Calculated properties

We ran MACE-MPA-0 (machine-learned potential) on a freestanding sheet of Cl$_{3}$Cr (remark: without LO-TO splitting) and found that its ω$_{max}$(Γ) is 353 cm^-1.
When InMn$_{3}$SbTi$_{3}$ [Amm2] ((001)-plane biaxial strain: +2.4%, cell clamped out of plane) is calculated with DFT-PBEsol (remark: doubtful), the total magnetic moment per atom is 0.60 μ_B/atom.
We ran PBE+D3(BJ) on S$_{2}$Se$_{2}$SnTi [P2/m] (-3% biaxial strain parallel to (100)) and found that its DOS within ~0.2 eV of E$_{F}$ is 0.183 states/eV per atom, its total energy per atom referenced to zero strain is 15.07 meV atom⁻¹ and its mean in-plane stress σ$_{∥}$ (positive = tensile) is -3.947 GPa.
We ran DFT-PBEsol on Hf3BC2 [I4/mmm] (at 12 GPa) and found that its calculated bandgap energy is 0.00 eV.
When ScInAl2O6 [R3] (+2% biaxial strain in the (10-10) plane) is calculated with SevenNet-0 (machine-learned potential), the volume per atom is 10.6 Å3/atom.
When Al$_{2}$GaIn$_{3}$P$_{6}$ [P3m1] is calculated with DFT-PBEsol, the polycrystalline transverse sound velocity is 3.112 km/s and the θ$_{D}$^el is 364.1 K.
When Na3Sb (hexagonal, Na3As type, P63/mmc) is measured, the band gap is 1.1 eV (n-type). We ran HSE06@PBE on Na3As-type Na$_{3}$Sb (uniaxial [1$\bar{1}$00] strain of +3%) and found that its calculated bandgap energy is 0.96 eV.
We ran revTPSS on Sr2ZrRuO6 [C2/m] and found that its total magnetic moment per atom is 0.00 μ_B/atom.
We ran DFT-PBE on HfN$_{4}$SnZn$_{2}$ [Pc] (at 16 GPa) and found that its calculated smallest direct gap is 1.466 eV.
We ran MACE-MPA-0 (machine-learned potential) on CoZnO2 [Cm] (-1% biaxial strain in the (001) plane) and found that its total energy per atom referenced to zero strain is 1.332 meV atom⁻¹ and its mean in-plane stress σ$_{∥}$ (positive = tensile) is -1.732 GPa.
We ran DFT-PBE on Ba$_{2}$O$_{6}$PbZr [Fm$\bar{3}$m] (remark: without LO-TO splitting) and found that its ω$_{max}$(Γ) is 707 cm^-1.
When ordered Zr$_{0.5}$Ti$_{0.5}$Se$_{2}$ [P2$_{1}$] is calculated with SevenNet-0 (machine-learned potential), the heat of formation is -1.09 eV/atom.
As measured, unstrained PbSe (clausthalite, Fm-3m) has a density of 8.284 g/cm³ (single crystal). We ran DFT (r2SCAN) on rock-salt PbSe [Fm$\bar{3}$m] (+2% biaxial strain parallel to (001)) and found that its mass density is 7.810 g/cm³, its average nearest-neighbor distance is 3.072 Å, its shortest bond length from Pb to its first coordination sphere is 3.072 Å, its longest Pb–X distance (X = first-shell neighbor) is 3.147 Å and its strain along the (001) plane normal is -0.407 %.
We ran GFN1-xTB (tight binding) on Ge$_{3}$Si$_{2}$Sn [C222$_{1}$] and found that its volume per atom is 24.4 Å3/atom.
When δ-NV is calculated with DFT-PBE, the DOS within ~0.2 eV of E$_{F}$ is 0.876 states/eV per atom.
We ran SevenNet-0 (machine-learned potential) on AlCoNi [F$\bar{4}$3m] and found that its longitudinal wave velocity of the polycrystalline aggregate is 5.692 km/s, its polycrystalline transverse sound velocity is 2.402 km/s and its θ$_{D}$^el is 338.0 K.